First-principles data

Ag(NH3)CN in Pbcm by r²SCAN+rVV10 => N–H nearest-neighbor distance 1.02 angstrom, C–N nearest-neighbor distance 1.16 angstrom, Ag–C nearest-neighbor distance 2.02 angstrom
TaO₃H in P1, no. 1 by r²SCAN => O–H nearest-neighbor distance 0.98 angstrom, Ta–O nearest-neighbor distance 1.84 angstrom